Computed values

When Cs1 S4 Sr1 Ta1 (P21/m, monoclinic) is calculated with r2SCAN+rVV10, the electron density of states mass is 2.1 m_e, the effective density of conduction states at 300 K is 7.4e+19 per cm³, the distance to the next conduction band is 0.24 eV, the hole mass is 1.5 m_e, the hole density of states mass is 3.6 m_e and the effective density of valence states at 300 K is 1.7e+20 per cm³.
We ran r²SCAN on Hf4 Pd3 Pt1 (Pm, monoclinic) and found that its states at Fermi level with spin-orbit coupling is 0.65 per eV per atom.
When Ag1 P2 Rb5 (P63/mmc, hexagonal) is calculated with r2SCAN+rVV10, the computed least direct gap is 0.70 eV.
When Tl3Mn2SbSe6 (C2/m) is calculated with r2SCAN+rVV10, the energy of formation is -0.57 eV per atom.
When Cs2 Mn1 Se2 (Ibam, orthorhombic) is calculated with r2SCAN+rVV10, the energy above hull is 0.0 meV/atom, the cohesive energy is 3.40 eV/atom and the density is 4.47 g/cm³.
We ran r²SCAN on Cs2IF7 (C2/c) and found that its energy of formation is -2.25 eV per atom.
We ran r2SCAN+U+rVV10 on Cs2CdCrCl6 (I4/mmm) and found that its electrons per atom (filled shells, Cs 5p) is 6.0, its band centre from the valence band top (filled shells, Cs 5p) is -7.94 eV, its electrons per atom (filled shells, Cd 4d) is 10, its band centre from the valence band top (filled shells, Cd 4d) is -8.88 eV, its electrons per atom (filled shells, Cr 3d) is 4.6 and its band centre from the valence band top (filled shells, Cr 3d) is -2.17 eV.
When Al1 Ho2 Ni2 (Immm, orthorhombic) is calculated with r²SCAN (remark: metallic, and in good metals electrons carry most of the heat), the bulk over shear modulus is 2.51, the longitudinal sound speed is 4.21 km/s, the transverse sound speed is 2.15 km/s, the mean sound speed is 2.40 km/s, the Debye temperature is 272 K and the minimum lattice thermal conductivity is 0.68 W/(m K).